Compound	Space group	System	Theory	Remark	Result
Cs2Li4AsSb	Pmm2, No. 25	point defect Va_Sb^0, 32-atom cell, chemical potentials of the pure elements	r2SCAN	-	defect formation energy 4.14 eV
ScZrIr2 intermetallic	P4/mmm, No. 123	-	M11-L	-	density of states within about 0.4 eV of the Fermi level 0.519 states/eV per atom
Ta2Fe3Ga intermetallic	P6_3/mmc, No. 194	(10-10) face, 4.2 Å thick layer	PBEsol+DMFT	-	largest lasting moment of a d shell in the paramagnet 2.258 μB; largest instantaneous moment of a d shell 2.548 μB; mass enhancement of the quasiparticles 2.907
SrLa2 intermetallic	I4/mmm, No. 139	(110) face, 10.6 Å thick layer	PBEsol	-	surface energy 0.67 J/m2
Sr2OBr2	Ibam, No. 72	point defect S_O, 1-in-6 replacement	r2SCAN	-	lattice constant a 7.278 Å; lattice constant b 11.98 Å; lattice constant c 6.630 Å; mean distance from the doped site to its 4 nearest neighbours 2.797 Å; change in volume per atom 5.027 %
Al6P5Sb	C2	-	r2SCAN+D3(BJ)	doubtful	hole mass (harmonic mean over directions) 0.346 m_e
Nb2FeGa3 intermetallic	P6_3/mmc, No. 194	(10-10) face, 8.7 Å thick layer	r2SCAN	doubtful: it includes the strain energy of another functional's geometry	surface energy 1.74 J/m2
Ta7Nb5 intermetallic	Cmmm, No. 65	point defect Zr_Nb (site 3 of 3), 1-in-10 replacement	HSE06	-	substitution energy 0.54 eV
CaZnSO	Pmm2, No. 25	-	WC	doubtful: the cell and its end members may not have kept one structure	energy of mixing from CaZnO2 and CaZnS2 in the Pmmn structure 225.7 meV/atom
MgSnO2 (magnesium tin oxide)	Ama2, No. 40	(100) face, 14.5 Å thick layer	HISS	doubtful: it includes the strain energy of another functional's geometry	surface energy 0.67 J/m2
Au4Al3	I4/mmm	neutral C interstitial, 35-atom cell	GAM	-	density of states within about 0.4 eV of the Fermi level 0.257 states/eV per atom
Ga2PSb	P3m1, No. 156	point defect Sn_Sb (site 2 of 2), 1-in-8 replacement	TM	doubtful: it includes the strain energy of another functional's geometry	substitution energy 0.44 eV